| formula | space group | theory | volume [Å³/atom] |
|---|---|---|---|
| monoclinic Nb₄TaScS₁₈ | Pm | vdW-DF-cx | 18.4 |